First-principles data

bilayer of SnSSe (S-Sn-Se from the bottom) on SnSSe (Se-Sn-S from the bottom) in AcB BcA stacking, bottom-up stacking notation, uppercase anions / rev-vdW-DF2 (remark: not checked against measurements; sensitive to the choice of valence shells) / energy relative to AcB CaB stacking 95.02 meV per unit cell / d_int (distance between the layers' facing atomic planes) 3.697 Å